Compound  System  Method  Remark  Result
a 2-atom Mo cluster on α-cristobalite SiO2(101) with 4.9 Cl per nm²  lowest flat-lying form  r2SCAN+rVV10  -  shortest Mo-Mo bond length in the cluster 2.01 Å; min. distance to a surface chlorine atom 3.02 Å; Bader charge transfer from the cluster to the support (positive when the cluster loses electrons) 0.11 e; total Hirshfeld spin moment of the cluster 0.1 μB; cluster/support interaction energy with the isolated cluster kept at its adsorbed geometry (positive for attraction) 0.41 eV
a 4-atom Mo cluster on TiN(111), with a full layer of F in the places of the next N  lowest flat-lying form  r2SCAN+rVV10  an idealized termination; the flat form isn't level  shortest Mo-Mo bond length in the cluster 2.26 Å; min. distance to a surface fluorine atom 2.21 Å; Bader charge transfer from the cluster to the support (positive when the cluster loses electrons) 0.96 e; total Hirshfeld spin moment of the cluster 1.0 μB; cluster/support interaction energy with the isolated cluster kept at its adsorbed geometry (positive for attraction) 1.35 eV
a 3-atom Mo cluster on Co(0001)  lowest flat-lying form  RPBE  -  shortest Mo-Mo bond length in the cluster 2.40 Å; min. distance to a surface cobalt atom 2.47 Å; Bader charge transfer from the cluster to the support (positive when the cluster loses electrons) 0.66 e; total Hirshfeld spin moment of the cluster 0.3 μB; cluster/support interaction energy with the isolated cluster kept at its adsorbed geometry (positive for attraction) 7.81 eV
5-atom Mo nucleus on a substrate-free MoS2 monolayer with one S vacancy for every 16 top S sites  lowest-energy flat-lying configuration  r2SCAN+rVV10  the flat form isn't level  shortest Mo-Mo bond length in the cluster 2.14 Å; min. distance to a surface sulfur atom 2.46 Å; Bader charge transfer from the cluster to the support (positive when the cluster loses electrons) 1.66 e; total Hirshfeld spin moment of the cluster 0.0 μB; cluster/support interaction energy with the isolated cluster kept at its adsorbed geometry (positive for attraction) 8.00 eV